{"formula": "PbSe", "case": "sheet", "xc": "revPBE", "hole conductivity effective mass (directional harmonic mean) [mₑ]": 0.123}
{"formula": "half-Heusler TbNiSb", "sg": "F-43m", "xc": "GGA-PBEsol", "VRH shear modulus G [GPa]": 57.46, "E_Hill [GPa]": 144.3, "elastic modulus C11 [GPa]": 201.0, "elastic modulus C12 [GPa]": 47.04, "elastic modulus C44 [GPa]": 47.17, "maximum site-projected spin moment [μB]": 5.804}